{"formula": "strontium magnesium indium oxide (SrMgIn2O5)", "sg": "Pnma", "xc": "r²SCAN", "V/N [A^3/atom]": 12.4}
{"formula": "Heusler Co2FeSn", "sg": "Fm-3m", "xc": "r²SCAN", "shear modulus [GPa]": 85, "tensile modulus [GPa]": 221}
{"formula": "Sc3HO2S2", "sg": "P3m1", "xc": "HSE06", "calculated minimum direct energy gap [eV]": 3.46}
{"formula": "strontium magnesium oxide (Sr2Mg3O5)", "sg": "Cmcm", "xc": "r²SCAN", "calculated density [g/cm3]": 4.25, "E_hull (compound itself excluded from the hull) [meV per atom]": 71, "energy of cohesion [eV per atom]": 5.20}
{"formula": "barium iridium boride (BaIr5B3)", "sg": "P4/nbm", "xc": "r²SCAN", "ΔH_f [eV per atom]": -0.14}
{"formula": "Ge2Se5", "sg": "P2/c", "xc": "r2SCAN+rVV10", "V/N [A^3/atom]": 28.9}
{"formula": "MnFeSc2O6", "sg": "R3m", "xc": "r2SCAN+U", "calculated density [g/cm3]": 4.40, "E_hull (compound itself excluded from the hull) [meV per atom]": 59}
{"formula": "vanadium nickel silicide (VNi6Si)", "sg": "P4/mmm", "xc": "r²SCAN", "ΔH_f [eV per atom]": -0.31}
{"formula": "lithium manganese nitride (Li6MnN4)", "sg": "P-43m", "xc": "r²SCAN", "ΔH_f [eV per atom]": -0.61}
{"formula": "claudetite (As2O3)", "case": "(010) face", "xc": "r2SCAN+rVV10", "E_vac − E_VBM [eV]": 6.16}
{"formula": "strontium hafnium titanium oxide (Sr4HfTiO8)", "sg": "Cmmm", "xc": "PBEsol, harmonic", "lowest Γ-point optical phonon frequency (PBEsol, negative if imaginary) [cm⁻¹]": -76, "GGA-PBEsol frequency of the top Gamma-point phonon excluding the LO shift [cm⁻¹]": 840, "min ω_ph(q) over cell-doubling q (PBEsol, < 0 if imaginary) [cm⁻¹]": -77, "most negative imaginary-mode wavenumber calculated with the PBEsol functional (0 if none) [cm⁻¹]": -77, "maximum lattice vibrational frequency at the PBEsol level [cm⁻¹]": 840}
{"formula": "manganese titanium iridium oxide (MnTiIrO6)", "sg": "Cmm2", "xc": "r2SCAN+U", "remark": "the magnetic order is undecided", "maximum local magnetic moment [μB]": 2.84, "saturation magnetisation μ_0M_s [T]": 0.20, "absolute spin polarisation at the Fermi level [%]": 8, "energy of the lowest non-ferromagnetic order relative to the ferromagnetic state [meV per magnetic atom]": -3}